formula	system	theory	remark	shortest bond from adsorbate N to surface Sr [Å]	shortest bond from adsorbate N to surface Ti [Å]	shortest bond from adsorbate N to surface O [Å]
atomic N adsorbed on bare tetragonal SrTiO3(001), SrO-ended	surface coverage 0.83 /nm²	r2SCAN+rVV10	the real surface's reconstruction is left out; a bond of the surface opens	2.68	2.23	1.35